{"compound": "hexagonal yttrium(III) chloride (YCl3)", "space_group": "P63/m", "method": "r2SCAN", "theoretical density [g/cm³]": 3.34, "cohesive energy (E_coh) [eV/atom]": 4.61, "lab value": "YCl3 (C2/m): cohesive energy 4.64 eV per atom (heats of formation); YCl3 (monoclinic, C2/m): density 2.61 g/cm³ (298 K, X-ray density)"}
{"compound": "tetragonal HfTiTc", "space_group": "I4mm", "method": "r2SCAN", "theoretical density [g/cm³]": 10.25, "energy above the convex hull of competing phases [meV/atom]": 34, "cohesive energy (E_coh) [eV/atom]": 6.13, "density of states at the Fermi level [per eV per atom]": 0.59}